When a free-standing (101) film of 6 cation layers cut from anatase (I41/amd) TiO2 (2×1 cell, bare, doped with 2 Sm for Ti and 1 O vacancy per 39 Å² cell, dopants in the second cation layer) is calculated with r²SCAN on r²SCAN+rVV10 geometries (remark: not checked against measurements), the solution energy (taking up bixbyite Sm2O3 and giving off rutile TiO2) is 0.663 eV per Sm and the change in E_vac(dopant side) − E_vac(far side) due to doping is -0.57 eV. We ran LDA on r²SCAN+rVV10 geometries on a freestanding (-111)-oriented monoclinic ZrO2 (P21/c) thin film with a thickness of 6 cation layers (2 substitutional Sm (surface-layer Zr site) and 1 V_O per 44 Å² supercell, clean slab) (remark: not checked against measurements) and found that its samarium dissolution energy (bixbyite Sm2O3 in, monoclinic ZrO2 out) is -0.506 eV per Sm and its change in E_vac(dopant side) − E_vac(far side) due to doping is -1.13 eV.